Calculated properties

Calculations on Sr2Ca3Ga2 (space group C2/m) with DFT (r2SCAN) yield a worst-axis resistivity scaling figure of merit ρ0 × λ of 76.3 ×10⁻¹⁶ Ω m² and a charge-current spin polarization Pj of 18 %.

With r²SCAN+U, we obtain for Cs3CrF6 (space group #12) a zz component of the Cr electric-field-gradient tensor in its principal axis system of -0.056 ×10²¹ V/m², a (Vxx − Vyy)/Vzz at the Cr site of 1, a Cr quadrupolar coupling constant CQ (absolute value) of 0.203 MHz and a Cr NQR frequency ν_NQR (highest line) of 0.117 MHz.

As measured, Co2O3 (phase not stated) has a density of 5.18 g/cm³ (given as specific gravity). With r²SCAN+U, we obtain for Co2O3 (cobaltic oxide) (space group #148) an energy above hull (E_hull) of 114 meV per atom and a mass density of 6.08 g/cm^3.

Calculations on Mg3Ag4Al (space group #166) with DFT (r2SCAN) yield an occupation n_4d per Ag atom of 9.8, an occupied Ag 4d band centre relative to EF of -5.63 eV, an occupation n_3p per Al atom of 3.2 and an occupied Al 3p band centre relative to EF of -3.22 eV.

Calculations on MgRuIrSb (space group #216) with DFT (r2SCAN) yield a bare Drude plasma energy of 2.37 eV, a first (lowest) plasmon energy of 19.45 eV, a solar energy absorption of an opaque layer of 47 %, a VLT (10 nm film) of 24 % and an average interband contribution to Im(ε) in the 800–2500 nm range of 38.

Calculations on La3Ag2Ga4 (space group #12) with DFT (r2SCAN) yield a shortest Ga–Ga distance of 2.64 Å, a minimum silver–gallium bond distance d_min of 2.70 Å and a minimum lanthanum–gallium bond distance d_min of 3.12 Å.

With hybrid DFT (HSE06), we obtain for MnIn2Cl4 (space group #55) a largest unsigned sphere-projected magnetic moment among manganese sites of 4.48 μB.

With DFT (r2SCAN), we obtain for CsCu4S3 (space group #123) a N(EF) of 0.49 per eV per atom.

Calculations on V2Ni8Ge (space group #12) with DFT (r2SCAN) yield a bare Drude plasma energy of 2.54 eV, a lowest principal unscreened plasma frequency of 2.30 eV, a first (lowest) plasmon energy of 13.99 eV, a −ε1/ε2 at 633 nm of 0.07, a solar energy absorption of an opaque layer of 35 % and a VLT (10 nm film) of 13 %.

With DFT (r2SCAN), we obtain for BaPt6Ga4 (space group #187) a zz component of the Ba electric-field-gradient tensor in its principal axis system of -3.28 ×10²¹ V/m², a (Vxx − Vyy)/Vzz at the Ba site of 0.00, a Ba quadrupolar coupling constant CQ (absolute value) of 18.7 MHz and a Ba NQR frequency ν_NQR (highest line) of 9.35 MHz.

With DFT (r2SCAN), we obtain for LaPtZn2Si (space group #44) a V/N of 18.8 Å3/atom.

Calculations on Gd2Mo4O15 (space group #2) with DFT (r2SCAN) yield a C11 of 89.2 GPa, a C12 of 39.3 GPa, a C13 of 43.2 GPa, a C22 of 112 GPa, a C23 of 41.7 GPa and a C33 of 125 GPa.

Calculations on Li2Pd3Ge (space group #164) with DFT (r2SCAN) yield a worst-axis resistivity scaling figure of merit ρ0 × λ of 12.7 ×10⁻¹⁶ Ω m².

Calculations on C22H24O16Pr2 (space group #2) with r²SCAN+rVV10 yield a Pugh's ratio B/G of 2.67, a longitudinal speed of sound of 3.89 km/s, a shear sound velocity of 1.94 km/s, an average sound speed v_avg of 2.18 km/s, a Debye temperature (ΘD) of 300 K and an amorphous limit of the lattice thermal conductivity of 0.92 W m⁻¹ K⁻¹.

With DFT (r2SCAN), we obtain for W3Mo (space group Cm) an occupation n_5d per W atom of 4.9, an occupied W 5d band centre relative to EF of -3.20 eV, an occupation n_4d per Mo atom of 5.2 and an occupied Mo 4d band centre relative to EF of -3.13 eV.

Calculations on PtSe2 (platinum diselenide) (space group #62) with DFT (r2SCAN) yield an occupation n_5d per Pt atom of 8.4, a VBM-referenced center of mass of the occupied Pt 5d partial DOS of -4.27 eV, an occupation n_4p per Se atom of 4.3 and a VBM-referenced center of mass of the occupied Se 4p partial DOS of -3.66 eV.